Within DFT (r2SCAN), Zr4H [P3m1] is found to have a density of 6.24 g/cm³, a cohesive energy of 5.12 eV/atom and a states at Fermi level of 1.189 per eV per atom.
the barium niobium oxide Ba8Nb7O24 [P3m1, trigonal] was studied in DFT (r2SCAN), where its density equals 6.27 g/cm³, its energy above competing phases equals 32 meV/atom, its cohesive energy equals 6.46 eV/atom and its states at Fermi level equals 0.13 per eV per atom.